Simulation summary

TaPtSi (space group F$\bar{4}$3m) was studied in r2SCAN, where its N(E) within ~0.4 eV of E$_{F}$ equals 1.005 states/eV per atom.

Neutral O at an interstitial site in AgIn$_{2}$ (space group Fm$\bar{3}$m) (24-atom supercell) was studied in LDA, where its N(E) within ~0.4 eV of E$_{F}$ equals 0.355 states/eV per atom.